First-principles data

SiF$_2$N(CH$_3$)$_2$_ads → SiFN(CH$_3$)$_2$_ads + F_ads on silicon-terminated NbSi$_2$(10$\bar{1}$2)
functional: optB88-vdW//rev-vdW-DF2
remark: the same calculation in rev-vdW-DF2 missed its lab check
transition-state energy relative to the adsorbed reactant: 1.14 eV

pristine Ru(0001), reaction Ru(EtCp)(NC4H4) → Ru(EtCp)* + NC4H4* (Ru(EtCp)(NC4H4) = (ethylcyclopentadienyl)(pyrrolyl)ruthenium) at a full inhibitor layer of butanethiol (bound by BuSH → C4H9S* + ½ H2; 5.7 per nm²), less one molecule per cell,, 1.57 nm² cell, gas at 10 Pa
functional: transition-state theory on optB88-vdW//r²SCAN+rVV10
remark: not checked against measurements; an unconfirmed saddle; the inhibitors move aside, over an unknown barrier; the top may be a constrained point on the way into the layer; with estimated vibrations
log10 of the site-normalised net rate (s⁻¹) at 150 °C, parallel reactions not considered: -22.5
log10 of the site-normalised net rate (s⁻¹) at 250 °C, parallel reactions not considered: -19.0
log10 of the site-normalised net rate (s⁻¹) at 350 °C, parallel reactions not considered: -18.0